* wurtzite zinc oxide in P6$_3$mc, pair made of Sn replacing Zn and S replacing O (Sn$_{Zn}$–S$_{O}$), charge +2, atom: O with 1 Sn at 2.01 Å and 3 Zn at 2.03 to 2.07 Å, 2.0 Å from the defect: HSE06 ΔSCF on r2SCAN geometries (remark: such values missed their lab check) O 1s core-level binding energy shift from the defect-free crystal 1.40 eV
* Ga$_2$O$_3$ (amorphous), O atom (neighbours Ga at 1.87 Å (which has 4 O), Ga at 1.88 Å (4 O), Ga at 1.92 Å (4 O); 3.11 Å from the defect) at an O vacancy holding one H (charge +1; as H on metal; the missing O was bonded to 3 Ga; nearest metals Ga at 1.9 Å, Ga at 2.2 Å, Ga at 2.3 Å, Ga at 3.3 Å and Ga at 3.7 Å): LAK ΔSCF on r2SCAN geometries (remark: not checked against measurements; a learned potential made the glass; without the cell's charged background, about 0.2 eV higher per unit of positive charge) ΔBE(O 1s) relative to the O mean in the defect-free film 0.78 eV
* cuprite (cuprous oxide), interstitial H atom (H$_{i}$), charge +1, atom: O with 1 H at 0.99 Å and 3 Cu at 1.89 to 1.90 Å, 1.0 Å from the defect: r2SCAN ΔSCF (remark: such values missed their lab check; r2SCAN's shift here is over 100% off that measured for like bonds) O 1s core-level binding energy shift from the defect-free crystal 1.96 eV, initial-state component of the oxygen 1s XPS chemical shift, referenced to the defect-free host 1.33 eV, final-state relaxation contribution to the O 1s BE shift from the perfect-lattice value 0.63 eV
* amorphous In-Ga-Zn-O (In:Ga:Zn = 4:2:3), O atom (neighbours Ga at 1.90 Å (which has 4 O), Zn at 1.96 Å (4 O), In at 2.13 Å (5 O), Zn at 2.14 Å (4 O); 2.1 Å from the defect) at an O vacancy (charge +2; the missing O was bonded to 1 Ga and 2 Zn; nearest metals Zn at 2.0 Å, Ga at 2.1 Å, Zn at 2.3 Å, In at 3.5 Å and Ga at 3.6 Å): LAK ΔSCF on r2SCAN geometries (remark: not checked against measurements; a learned potential made the glass; without the cell's charged background, about 0.2 eV higher per unit of positive charge) ΔBE(O 1s) relative to the O mean in the defect-free film 0.54 eV
* bare a-InGaZnO$_4$, O atom (in C5HF6O2; bonded to C, and to In of the surface) of reacted hexafluoroacetylacetone (enol) (split into C5HF6O2 (on In and Zn) and H (on O)), adsorbate coverage of 0.86 per nm²: r2SCAN ΔSCF on r2SCAN+rVV10 geometries (remark: not checked against measurements; one small patch, and a learned potential made the glass; other products may be lower) core-level O 1s binding-energy shift (relative to O bonded to C in gaseous Hhfac) -0.69 eV, initial-state part of the O 1s shift (relative to O bonded to C in gaseous Hhfac) 0.79 eV, final-state (screening) part of the O 1s shift (relative to O bonded to C in gaseous Hhfac) -1.48 eV
* monoclinic HfO2(001) on amorphous SiO2, O atom (bonded to 1 Si at 1.68 Å and 2 Hf at 2.20 to 2.23 Å; 4.1 Å from the defect's centre; at the interface) at an O vacancy with added 2 H (charge +4; 0.9 Å into the amorphous SiO2 from the interface) in a stack: PBEsol ΔSCF on HSE06 geometries (remark: atoms' shifts narrowly missed their lab check; one small model of the interface; includes a wider rearrangement of the stack; atoms move off their sites; the passivant doesn't stay bonded at the defect; the defect has rebonded away from its first site) O 1s CLS vs. the average BE in the defect-free m-HfO$_2$ interior 2.27 eV, initial-state term of ΔE$_B$(O 1s) relative to the mean E$_B$ inside defect-free monoclinic HfO$_2$ 1.71 eV, total minus initial-state O 1s binding-energy shift, both referenced to the average inside monoclinic HfO$_2$ without the defect 0.56 eV
* Ru(0001) (clean surface), O atom (bonded to H and Si, and to Ru of the surface) of intact adsorbed SiMe3(OH), adsorbate coverage of 0.99 per nm²: r2SCAN ΔSCF on r2SCAN+rVV10 geometries (remark: not checked against measurements) core-level O 1s binding-energy shift (relative to O bonded to H and Si in gaseous SiMe3(OH), after adding the adsorbate-free surface's work function) -0.67 eV, initial-state part of the O 1s shift (relative to O bonded to H and Si in gaseous SiMe3(OH), after adding the adsorbate-free surface's work function) 2.37 eV, final-state (screening) part of the O 1s shift (relative to O bonded to H and Si in gaseous SiMe3(OH), after adding the adsorbate-free surface's work function) -3.04 eV
* amorphous In-Ga-Zn oxide (In:Ga:Zn = 5:1:6), O atom (of a hydroxyl; neighbours Zn at 2.06 Å (which has 4 O), Zn at 2.11 Å (4 O), In at 2.25 Å (6 O); H at 1.001 Å; 1.0 Å from the defect) at interstitial H (charge +1; as a hydroxyl; nearest metals Zn at 2.4 Å, Zn at 2.5 Å, In at 2.5 Å, Zn at 2.5 Å and Ga at 2.6 Å): LAK ΔSCF on r2SCAN geometries (remark: a learned potential made the glass; without the cell's charged background, about 0.2 eV higher per unit of positive charge) ΔBE(O 1s) relative to the O mean in the defect-free film 1.47 eV